Computed values

formula  space group  case  theory  remark  result
gas-phase ligand exchange Ga(CH3)3 + Si(CH3)3(N(CH3)2) → Ga(N(CH3)2)(CH3)2 + Si(CH3)4  -  -  ωB97X-D3(BJ)  -  length of the newly formed Ga–N bond in the first product 1.83 Å; MBO(Ga–N) for the new bond in the first product 1.11; q_Hirshfeld(Ga) in product 1 0.51 e; new Si–C bond length in the second product 1.88 Å; Mayer bond order of the second product's new silicon–carbon bond 1.12; Hirshfeld charge on Si in the second product 0.39 e
wurtzite AlN  P63mc  Ca on Al's site next to Ga on Al's site, charge 0, spin 1/2, about C1 symmetry, nucleus: N with 3 Al at 1.88 to 1.90 Å and 1 Ga at 1.91 Å, 2.85 Å from the atom with the most spin  r2SCAN on HSE06 geometries  -  ¹⁴N nuclear quadrupole coupling constant 1.32 MHz; Voronoi atomic spin population ρ 0.069 electrons
a C vacancy with added H near the interface of nitrided SiO2 on the polar faces of 4H-SiC  -  3.8 Å into the 4H-SiC from interface 1, the Si face, (0001), of 4H-SiC against nitrided SiO2  HISS  one site in one model; shallow levels aren't counted; the passivant doesn't stay bonded at the defect; the defect moves or rebonds away from this site  favoured charge state with the Fermi energy at the 4H-SiC VBM 3 e; equilibrium charge state at EF = EC in 4H-SiC -1 e
β-gallium oxide  C2/m  (Be(Ga)–F(O)) defect complex, charge 0, at a 4-fold site of Ga and a 3-fold site of O, Cs symmetry, atom: the defect's F, with 2 Ga and 1 Be as neighbours  r2SCAN meta-GGA  -  ωE (stiffest axis, all other atoms clamped) 336 cm⁻¹; middle principal Einstein frequency of the atom with the rest of the lattice held fixed 321 cm⁻¹; Einstein wavenumber along the softest principal axis (all other atoms fixed) 233 cm⁻¹
reaction Mo((CH3)3CN)2(N(CH3)2)2* → Mo((CH3)3CN)2(CH3NCH2)(N(CH3)2)* + H* on Si-terminated tetragonal MoSi2(112) precovered with 4.8 CH3 per nm²  -  supercell area of 1.65 nm²  rev-vdW-DF2  this method missed its lab check on clean surfaces' barriers; the barrier may be too high, as the path starts above the reactants' lowest state; the surface itself rearranges; the layer rearranges into a higher form than its reference, and a lower one may exist; it binds differently on the clean surface  transition-state destabilisation relative to the clean surface, both energies referenced to the gas (positive = less stable) 3.00 eV
clean Ge(001)-2×1  -  reaction SiH2Cl2(g) → SiHCl2* + H* (dissociative adsorption; SiHCl2 goes to the B atom and H to the Ge atom) at the two atoms of one dimer (bare Ge and bare B), 2.56 nm² cell  RPBE//r2SCAN+rVV10  r2SCAN+rVV10 missed its lab check on barriers; a higher saddle may lie on the way; one fragment hasn't reached its own site; the saddle covers only a later part of the step  activation barrier from the start of the path 0.45 eV; ΔETS with reactants at infinite separation as reference 0.36 eV
hydroxylated monoclinic HfO2(-111), with 2.3 terminal OH and 2.3 bridging OH per nm²  -  C atom (in C8H24N4Ta; bonded to 3 H and N; one of 8 alike) of the adsorbed product of the step O-H* + Ta(NMe2)5 → O-Ta(NMe2)4* + HNMe2, coverage 0.76 per nm²  r2SCAN+rVV10  the product may have lower forms  shortest C–H bond 1.09 Å; maximum C–H bond length 1.10 Å; bond length d(C-N) 1.45 Å; vertical distance above the highest heavy atom of the adsorbate-free surface 2.8 Å
gaseous Rh(OH)2F4  -  -  r2SCAN-D4//ωB97X-D3(BJ)  the doublet is spin-contaminated, so the true gap may be twice this  spin-state splitting ΔEDQ = E(doublet) − E(quartet) 44.9 kJ/mol
gaseous GeMe3(OPh)  -  name: trimethyl(phenoxy)germane  binary-encounter-Bethe (BEB) theory on Hartree-Fock orbitals with an ωB97M-V threshold  this method missed its lab check  peak total electron-impact ionisation cross-section 25.4 Å²
ligand redistribution SnCl2(g) + Ga(CH3)3(g) → Sn(CH3)Cl(g) + Ga(CH3)2Cl(g)  -  -  collision-limit rate theory on PW6B95-D3(BJ)//ωB97X-D3(BJ)  not checked against measurements; no saddle was found, and the real rate may be far lower  log10 of the upper-bound bimolecular rate constant in cm³/(molecule·s) at 100 °C (high-pressure limit) -10.4; log10 of the upper-bound bimolecular rate constant in cm³/(molecule·s) at 200 °C (high-pressure limit) -10.1; log10 of the upper-bound bimolecular rate constant in cm³/(molecule·s) at 300 °C (high-pressure limit) -10.0; log10 of the upper-bound bimolecular rate constant in cm³/(molecule·s) at 400 °C (high-pressure limit) -9.8
baddeleyite (zirconia)  -  (Ga(Zr)–V(O)) defect complex, charge +2, spin 1/2, on the O site with 3 Zr at a mean 2.09 Å, about C1 symmetry, nucleus: Zr with 6 O at 2.02 to 2.20 Å, 2.18 Å from the atom with the most spin  r2SCAN on HSE06 geometries  -  ⁹¹Zr quadrupole coupling constant CQ -76.0 MHz; Voronoi atomic spin population ρ -0.017 electrons
amorphous InZnO_x (In/Zn = 1/2)  -  Zn atom (bonded to 4 O; to 5 O without the defect; 3.26 Å from the defect) at an O vacancy (charge +2; the missing O was bonded to 2 In and 2 Zn; nearest metals In at 2.4 Å, In at 2.4 Å, Zn at 2.5 Å, Zn at 2.5 Å and Zn at 2.8 Å)  r2SCAN meta-GGA  such values missed their lab check; a learned potential made the glass; includes a lasting rearrangement of the glass  C_Q (e²qQ/h) of ⁶⁷Zn 14.3 MHz; quadrupole asymmetry parameter η 0.49